First-principles data

(101)-oriented alpha-cristobalite SiO₂ with 4.9 Q3 Si-OH surface sites per nm², band of the symmetric C-H stretch of CH3 bonded to Si (3 modes per cell) at the reacting site before the step O-SiMe3* + HfCl4 → O-HfCl3* + SiMe3Cl (earlier: SiMe3(NMe2) binds at O-H and loses NMe2 as HNMe2), cell covering 1.6 square nanometres by rev-vdW-DF2 (remark: not checked against measurements) => infrared intensity (per cell, field normal to the surface) 2.5 km/mol